{"formula": "SrGaGe", "sg": "P-6m2", "xc": "r²SCAN", "absorption of a small sphere in water (400 to 700 nm) [μm²/μm³]": 13, "absorption of a small sphere in water (700 to 1350 nm) [μm²/μm³]": 13}
{"formula": "NpPo", "sg": "R-3m", "xc": "r2SCAN+rVV10", "absorption of a small sphere in water (400 to 700 nm) [μm²/μm³]": 19, "absorption of a small sphere in water (700 to 1350 nm) [μm²/μm³]": 10}
{"formula": "BaPd2Au", "sg": "R-3m", "xc": "r²SCAN", "absorption of a small sphere in water (400 to 700 nm) [μm²/μm³]": 15, "absorption of a small sphere in water (700 to 1350 nm) [μm²/μm³]": 3.7}
{"formula": "BaTi2Nb2O6", "sg": "P4/mmm", "xc": "r2SCAN+U", "absorption of a small sphere in water (400 to 700 nm) [μm²/μm³]": 21, "absorption of a small sphere in water (700 to 1350 nm) [μm²/μm³]": 8.3}
{"formula": "La2Ag3InAl4", "sg": "P-4m2", "xc": "r²SCAN", "absorption of a small sphere in water (400 to 700 nm) [μm²/μm³]": 17, "absorption of a small sphere in water (700 to 1350 nm) [μm²/μm³]": 7.1}
{"formula": "La3RuAg2", "sg": "P2/m", "xc": "r²SCAN", "absorption of a small sphere in water (400 to 700 nm) [μm²/μm³]": 17, "absorption of a small sphere in water (700 to 1350 nm) [μm²/μm³]": 6.6}
{"formula": "Sr2Ag6GaAl", "sg": "C2/m", "xc": "r²SCAN", "absorption of a small sphere in water (400 to 700 nm) [μm²/μm³]": 29, "absorption of a small sphere in water (700 to 1350 nm) [μm²/μm³]": 4.9}
{"formula": "TiAgZn4", "sg": "P6/mmm", "xc": "r²SCAN", "absorption of a small sphere in water (400 to 700 nm) [μm²/μm³]": 15, "absorption of a small sphere in water (700 to 1350 nm) [μm²/μm³]": 6.9}
{"formula": "ScTaP2", "sg": "R3m", "xc": "r²SCAN", "absorption of a small sphere in water (400 to 700 nm) [μm²/μm³]": 12, "absorption of a small sphere in water (700 to 1350 nm) [μm²/μm³]": 2.9}
{"formula": "PdAg3", "sg": "Pm-3m", "xc": "r²SCAN", "absorption of a small sphere in water (400 to 700 nm) [μm²/μm³]": 27, "absorption of a small sphere in water (700 to 1350 nm) [μm²/μm³]": 5.3}
{"formula": "Ti3PtGa2", "sg": "P4/mmm", "xc": "r²SCAN", "absorption of a small sphere in water (400 to 700 nm) [μm²/μm³]": 13, "absorption of a small sphere in water (700 to 1350 nm) [μm²/μm³]": 4.7}
{"formula": "MgRh6Al5", "sg": "Immm", "xc": "r²SCAN", "absorption of a small sphere in water (400 to 700 nm) [μm²/μm³]": 17, "absorption of a small sphere in water (700 to 1350 nm) [μm²/μm³]": 5.9}
{"formula": "Sc5CS4", "sg": "I4/m", "xc": "r²SCAN", "absorption of a small sphere in water (400 to 700 nm) [μm²/μm³]": 16, "absorption of a small sphere in water (700 to 1350 nm) [μm²/μm³]": 24}
{"formula": "Mg4ZrPt15", "sg": "P4/mmm", "xc": "r²SCAN", "absorption of a small sphere in water (400 to 700 nm) [μm²/μm³]": 11, "absorption of a small sphere in water (700 to 1350 nm) [μm²/μm³]": 4.6}
{"formula": "CaNi2Si", "sg": "P6_3/mmc", "xc": "r²SCAN", "absorption of a small sphere in water (400 to 700 nm) [μm²/μm³]": 27, "absorption of a small sphere in water (700 to 1350 nm) [μm²/μm³]": 5.5}
{"formula": "La2RuZn3", "sg": "R-3m", "xc": "r²SCAN", "absorption of a small sphere in water (400 to 700 nm) [μm²/μm³]": 14, "absorption of a small sphere in water (700 to 1350 nm) [μm²/μm³]": 4.8}
{"formula": "CaAuIn4", "sg": "Pmma", "xc": "r²SCAN", "absorption of a small sphere in water (400 to 700 nm) [μm²/μm³]": 11, "absorption of a small sphere in water (700 to 1350 nm) [μm²/μm³]": 3.0}
{"formula": "Ca2PdSn6", "sg": "Amm2", "xc": "r²SCAN", "absorption of a small sphere in water (400 to 700 nm) [μm²/μm³]": 19, "absorption of a small sphere in water (700 to 1350 nm) [μm²/μm³]": 4.1}
{"formula": "Hf3ZrGe2", "sg": "Fmm2", "xc": "r²SCAN", "absorption of a small sphere in water (400 to 700 nm) [μm²/μm³]": 13, "absorption of a small sphere in water (700 to 1350 nm) [μm²/μm³]": 5.4}
{"formula": "LaCo2P2", "sg": "P4/nmm", "xc": "r²SCAN", "absorption of a small sphere in water (400 to 700 nm) [μm²/μm³]": 16, "absorption of a small sphere in water (700 to 1350 nm) [μm²/μm³]": 8.1}
{"formula": "Yb", "sg": "Im-3m", "xc": "r²SCAN", "absorption of a small sphere in water (400 to 700 nm) [μm²/μm³]": 24, "absorption of a small sphere in water (700 to 1350 nm) [μm²/μm³]": 6.0}
{"formula": "SrRhO2", "sg": "Cmcm", "xc": "r²SCAN", "absorption of a small sphere in water (400 to 700 nm) [μm²/μm³]": 13, "absorption of a small sphere in water (700 to 1350 nm) [μm²/μm³]": 5.1}
{"formula": "SrSnP", "sg": "P4/nmm", "xc": "r2SCAN+rVV10", "absorption of a small sphere in water (400 to 700 nm) [μm²/μm³]": 22, "absorption of a small sphere in water (700 to 1350 nm) [μm²/μm³]": 11}
{"formula": "PaRuPH", "sg": "P4/nmm", "xc": "r²SCAN", "absorption of a small sphere in water (400 to 700 nm) [μm²/μm³]": 9.4, "absorption of a small sphere in water (700 to 1350 nm) [μm²/μm³]": 4.7}